First-principles data

Calculations on Ta2RuOsP2 (Pmc21) with r2SCAN yield a heat of formation of -0.74 eV/atom. Calculations on InCdHg4Ba2 (R-3m) with r2SCAN yield a heat of formation of -0.45 eV/atom. With r2SCAN, we obtain for TaZrN2 (P63/mmc) a heat of formation of -1.51 eV/atom. Calculations on PbTi3 (P63/mmc) with r2SCAN yield a heat of formation of -0.14 eV/atom. Calculations on BiGd2O3Cl3 (Pmmn) with PBE yield a heat of formation of -2.47 eV/atom. Calculations on AuRbCl3 (I4/mmm) with PBE yield a heat of formation of -1.06 eV/atom. With HSE06, we obtain for NiSrO2 (Cmcm) a heat of formation of -2.05 eV/atom. With r2SCAN, we obtain for Zn2CuK3As3 (P-62m) a heat of formation of -0.50 eV/atom.